Simulation summary

When ScSeI [Pmmn] is calculated with r²SCAN+rVV10, the field gradient Vzz (Sc) is 0.58 ×10²¹ V/m², the field gradient's asymmetry (Sc) is 0.09, the quadrupole coupling size (Sc) is 3.07 MHz, the highest NQR line (Sc) is 0.657 MHz, the field gradient Vzz (Se) is 2.28 ×10²¹ V/m² and the field gradient's asymmetry (Se) is 0.40.
We ran r2SCAN meta-GGA on D022 Mn3Ge and found that its field gradient Vzz (Ge) is -1.45 ×10²¹ V/m², its field gradient's asymmetry (Ge) is 0.00, its quadrupole coupling size (Ge) is 6.89 MHz and its highest NQR line (Ge) is 1.15 MHz.